DFT results

PBE run on (001) delta′-dititanium nitride surface, 6.7 Å film finished: density of states within about 0.2 eV of the Fermi level = 0.710 states/eV per atom
PBE run on NiSi (nickel monosilicide), film, in (001) orientation,, about 11 Å thick, with Al for the outermost Si finished: density of states within about 0.2 eV of the Fermi level = 0.341 states/eV per atom
PBE run on (001) rutile vanadium dioxide surface in P4_2/mnm, tetragonal, 5.6 Å film finished: density of states within about 0.2 eV of the Fermi level = 0.448 states/eV per atom, spin polarisation near the Fermi level = 99.73 %, largest spin moment on one atom = 1.252 μB
r2SCAN+rVV10 run on AgAl3, film, in (010) orientation,, about 12 Å thick ({110} on the underlying cubic axes), with Cu for the outermost Ag (remark: doubtful) finished: density of states within about 0.2 eV of the Fermi level = 0.409 states/eV per atom
PBE run on face-centered cubic titanium finished: density of states within about 0.2 eV of the Fermi level = 1.631 states/eV per atom, mean Fermi velocity = 3.579 10⁵ m/s
r²SCAN run on NaO2 (sodium superoxide) in Pnnm, orthorhombic, (010) slab, 8.3 Å film finished: density of states within about 0.2 eV of the Fermi level = 1.003 states/eV per atom
RPBE run on SrAg2Hg in Cmcm, orthorhombic finished: density of states within about 0.2 eV of the Fermi level = 0.409 states/eV per atom
PBEsol run on MnCo in P-6m2 finished: density of states within about 0.2 eV of the Fermi level = 1.297 states/eV per atom, mean Fermi velocity = 3.180 10⁵ m/s
WC run on CaCoNiAs2 in I-4m2, (100) surface, 6.0 Å film finished: density of states within about 0.2 eV of the Fermi level = 0.678 states/eV per atom
PBE run on FePd (iron palladium) in R-3m, rhombohedral, (11-20) slab, 8.2 Å film finished: density of states within about 0.2 eV of the Fermi level = 0.891 states/eV per atom, spin polarisation near the Fermi level = -65.32 %, largest spin moment on one atom = 3.063 μB
PBE run on Rh (rhodium metal), film, in (110) orientation,, about 13 Å thick finished: density of states within about 0.2 eV of the Fermi level = 1.487 states/eV per atom
revPBE run on WP2 (tungsten diphosphide) in Cmc2_1, orthorhombic, (010) slab, 16.7 Å film finished: density of states within about 0.2 eV of the Fermi level = 0.310 states/eV per atom
r²SCAN run on (10-10) HfNb2Zr3C3N3 surface in P31m, trigonal, 4.8 Å film finished: density of states within about 0.2 eV of the Fermi level = 0.520 states/eV per atom
PBEsol run on NiFe in P-6m2 (remark: doubtful) finished: density of states within about 0.2 eV of the Fermi level = 0.946 states/eV per atom
r²SCAN run on CaGa2 in P63/mmc, (10-10) surface, 15.3 Å film finished: density of states within about 0.2 eV of the Fermi level = 0.440 states/eV per atom
LDA run on Hf2ZrTi2N5 in Imm2 finished: density of states within about 0.2 eV of the Fermi level = 0.353 states/eV per atom
LDA+SOC run on ScRu, (110) film, about 9 Å thick, with Al for the outermost Sc finished: density of states within about 0.2 eV of the Fermi level = 1.050 states/eV per atom
PBE+D3 run on Zn2Al3 in Immm, orthorhombic finished: density of states within about 0.2 eV of the Fermi level = 0.356 states/eV per atom
PBEsol run on (110) WMo surface in Cmme, orthorhombic, 5.1 Å film finished: density of states within about 0.2 eV of the Fermi level = 1.048 states/eV per atom
LDA run on nickeline (nickel arsenide) in P6_3/mmc, hexagonal finished: density of states within about 0.2 eV of the Fermi level = 0.557 states/eV per atom, mean Fermi velocity = 5.877 10⁵ m/s
PBE run on (100) TiVO4 surface in P-42_1m, tetragonal, 4.6 Å film finished: density of states within about 0.2 eV of the Fermi level = 0.355 states/eV per atom, spin polarisation near the Fermi level = 98.28 %, largest spin moment on one atom = 0.886 μB
r²SCAN run on Cd (cadmium metal) in I4/mmm, tetragonal finished: density of states within about 0.2 eV of the Fermi level = 0.297 states/eV per atom, mean Fermi velocity = 14.63 10⁵ m/s
PBEsol run on NiHgAl4 in R-3m, (11-20) surface, 4.1 Å film finished: density of states within about 0.2 eV of the Fermi level = 0.528 states/eV per atom
PBE+D3(BJ) run on ZrSe3 (zirconium triselenide) in P2_1/m, monoclinic, freestanding sheet, 2 layers (remark: doubtful) finished: density of states within about 0.2 eV of the Fermi level = 0.103 states/eV per atom